DFT results

Q: What does r2SCAN give for Bi at the Σ5 (210)[001] symmetric tilt grain boundary in fcc Cu (substituting for Cu 1.1 Å from the boundary plane, one solute atom per 0.86 nm²) (remark: this method missed its lab check)?
A: The solute segregation energy, referenced to a substitutional site in bulk Cu (negative values favour segregation) is -0.79 eV.